crystal	symmetry	case	theory	remark	substitution energy E_sub [eV]
rhombohedral Rh3ScSi7	R-3c, #167	Pb substituting for Si (Pb_Si) (9-fold site), 1 out of 28	vdW-DF2	doubtful: it includes the strain energy of another functional's geometry	2.31
Au2Sn2Sb	Cmc21	Pb substituting for Sn (next to 3 Au and 1 Sb), 1 in 12	HSE06	doubtful: it includes the strain energy of another functional's geometry	0.09
rhombohedral SrBaTe2	R3m, #160	As substituting for Te (As_Te) (site 2 of 2), 1 out of 14	r²SCAN	-	2.66
Ag6SiSO8	I41/amd	Se substituting for Ag (5-fold site), 1 in 12	PBEsol	-	0.26
orthorhombic Ga4P3Sb	Amm2, #38	Te substituting for Sb (Te_Sb), 1 out of 4	PBEsol	-	0.17
tetragonal Ta4N5	I4/m, #87	P substituting for N (P_N) (4-fold site), 1 out of 20	r²SCAN	-	3.45
cubic CoRuTaMg	F-43m, #216	Ni substituting for Co (Ni_Co), 1 out of 8	HSE06	-	0.05
L21 AlCu2Sc	-	Ta substituting for Sc (Ta_Sc), 1 out of 8	r²SCAN	-	1.10
LaZnNiGe2	I-4m2	Mg substituting for Zn, 1 in 5	PBEsol	-	0.17
monoclinic GaIn2Se3	C2/m, #12	Si substituting for In (Si_In) (next to 1 In and 3 Se), 1 out of 12	TM	doubtful: it includes the strain energy of another functional's geometry	1.44
tetragonal Ru2SrGeP	I4mm, #107	Co substituting for Ru (Co_Ru), 1 out of 10	r²SCAN	-	0.54
La4Zn3Si5	P-6m2	Hg substituting for Zn (site 2 of 2), 1 in 9	MS0	doubtful: it includes the strain energy of another functional's geometry	0.04
stannite-type SnHgCu2Se4	-	Zn substituting for Cu (Zn_Cu), 1 out of 8	HSE06	doubtful: it includes the strain energy of another functional's geometry	-0.09
orthorhombic Zn2Cd3SeTe4	F222, #22	Sb substituting for Te (Sb_Te) (next to 2 Cd and 2 Zn), 1 out of 12	LDA	doubtful: it includes the strain energy of another functional's geometry	1.49
Cd3S2Te	Fdd2	Cl substituting for S (site 3 of 3), 1 in 8	r²SCAN+D3(BJ)	doubtful: it includes the strain energy of another functional's geometry	0.86
tetragonal ZnHgCd2Te4	P-42m, #111	Mn substituting for Zn (Mn_Zn), 1 out of 4	r²SCAN	-	-0.12